{"compound": "Mo₃WS₈", "space_group": "P6̄m2, hexagonal", "method": "GW (G₀W₀@r²SCAN)", "theoretical band gap [eV]": 1.44}
{"compound": "HfLa₃N₄", "space_group": "Pmn2₁, orthorhombic", "method": "HSE06", "theoretical band gap [eV]": 0.00}
{"compound": "GaHg₂AgTe₄", "space_group": "I4̄2m, tetragonal", "method": "HSE06", "theoretical band gap [eV]": 0.61}
{"compound": "SnAu₂CaGe", "space_group": "P4/nmm, tetragonal", "method": "HSE06", "theoretical band gap [eV]": 0.00}
{"compound": "Mn₂SiF₈", "space_group": "C2/m, monoclinic", "method": "HSE06", "theoretical band gap [eV]": 6.10}
{"compound": "InNaCs₂I₆", "space_group": "Fm3̄m, cubic", "method": "HSE06", "theoretical band gap [eV]": 1.59}
{"compound": "Co3Bi2S2", "space_group": "C2/m", "method": "HSE06", "theoretical band gap [eV]": 0.00}
{"compound": "Cr₂Li₁₄N₈H", "space_group": "P3̄, trigonal", "method": "HSE06", "theoretical band gap [eV]": 0.79}